DFT results

β-Si3N4(0001) with surface group densities of 6.0 nm⁻² for NH2 and 6.0 nm⁻² for NH, etch step (*N)2(*NH)Hf(NH2) + HCl(g) → (*N)2(*NH)HfCl + NH3(g) (HCl replacing NH2; Hf in place of the reacting Si atom; the site also has a dative bond to *NH), 1.50 nm² cell by HSE06-D3(BJ)//r2SCAN+rVV10 (remark: not checked against measurements) => ΣE(isolated products) − ΣE(isolated reactants) -1.48 eV, E(adsorbed products) − E(separated reactants) -1.91 eV, desorption energy of the gas-phase product 0.42 eV
HCOOH* decomposition into HCO* and OH* on the Ru(0001) surface carrying 0.6 cymene per nm², 1.59 nm² cell, cymene: p-cymene by r2SCAN+rVV10//rev-vdW-DF2 (remark: not checked against measurements; an adsorbed state may be short-lived) => reaction energy with each species adsorbed separately -0.55 eV
N2H4* → NH2NH* + H* step on an Rh(111) slab with 2.5 Me-amd per nm² already adsorbed, 1.57 nm² cell, Me-amd: N,N'-dimethylacetamidinate by optB88-vdW//rev-vdW-DF2 (remark: not checked against measurements) => reaction energy with each species adsorbed separately -0.27 eV
splitting of chemisorbed COH into adsorbed CO and a hydrogen adatom on Al-terminated Ni2Al3(10-11) by rev-vdW-DF2 (remark: not checked against measurements) => reaction energy with each species adsorbed separately -0.61 eV